Simulation summary

When interstitial H in zinc-blende GaP (space group F-43m) (charge -1) is calculated with DFT-HSE06, the distance from H to Ga (the nearest Ga) is 1.74 Å, the stretching force constant between H and Ga (the nearest Ga) is 3.6 eV/Å², the distance from H to Ga (the 2nd to 4th nearest Ga) is 2.36 Å, the stretching force constant between H and Ga (the 2nd to 4th nearest Ga) is -0.7 eV/Å², the distance from H to P (the 3 nearest P) is 2.77 Å and the stretching force constant between H and P (the 3 nearest P) is 1.5 eV/Å².